Simulation summary

Calculations on KFeO3 (Pm-3m) with LAK yield a volume of 11.4 A^3/atom. With PET-OMat-S (machine-learned potential), we obtain for hexagonal W2MoCrN4 (No. 187) a volume of 9.8 A^3/atom. Calculations on cubic WRhCoCu (No. 216) (on the lattice of NbRhCoCu) with r²SCAN yield a bulk modulus K of 226 GPa. Calculations on cubic ZnN2O6 (No. 205) (-1.6% uniaxial strain along [110]) with HSE06@PBE yield a calculated smallest direct gap of 5.556 eV. Calculations on monoclinic Ru2Ni6Si3Ge (No. 6) (+0.5% biaxial strain in the (100) plane) with r²SCAN yield an a-axis length of 5.541 Å, a lattice parameter b of 3.631 Å, a c-axis length of 6.990 Å, a calculated density of 8.399 g/cm³, a mean distance to the closest neighbouring atom of 2.302 Å and a minimum first-shell distance around Si of 2.237 Å. With PBEsol, we obtain for monoclinic TaCoIrAl5 (No. 3) (P2 order) a formation enthalpy of -0.36 eV/atom. With PBEsol, we obtain for rhombohedral InGa4N2As3 (No. 160) (+2.4% uniaxial strain along [11-20]) an average lateral strain of -0.732 %. With r²SCAN, we obtain for orthorhombic FeSnPb (No. 46) (spins alternating (110) planes) a calculated density of 9.958 g/cm³ and a mean distance to the closest neighbouring atom of 2.824 Å. With PBEsol, we obtain for monoclinic ScInAl2N4 (No. 12) a bulk modulus K of 223 GPa. With r²SCAN, we obtain for rhombohedral CdGaBiSe (No. 160) a formation enthalpy of -0.37 eV/atom. With r²SCAN, we obtain for Ta2W3Ti2 (R-3m) a bulk modulus K of 214 GPa. Calculations on K2NaYb3S6 (C2/m) with SevenNet-l3i5 (machine-learned potential) yield a volume of 26.1 A^3/atom.